Formula; Case; Method; Remark; Quadrupole coupling C_Q of ¹⁷O [MHz]
InGaZnO₄ in a low-density amorphous state at 5.53 g/cm³; O atom (bonded to 2 Ga and 1 Zn at 1.83 to 1.95 Å), quenched structure 5, no defects; LAK on r2SCAN geometries; "such values missed their lab check; a learned potential made the glass"; 4.56